First-principles data

rev-vdW-DF2//r2SCAN+rVV10 run on Br-covered Si(111) at 2.6 Br atoms/nm², starting from the clean (2×2) reconstruction with adatoms and rest atoms, removal of one surface atom as SiBr(g), A = 1.53 nm² per surface cell (remark: not checked against measurements; an upper bound) finished: lowest removal energy found among the sites, with any ligands supplied by the surface = 4.37 eV
RPBE//r2SCAN+rVV10 run on bare Ag(111) following nitrogen adsorption, 1.2 × 10¹⁴ cm⁻² N added, removal of one surface atom as Ag(g), A = 0.86 nm² per surface cell (remark: not checked against measurements; an upper bound) finished: lowest removal energy found among the sites, with any ligands supplied by the surface = 2.43 eV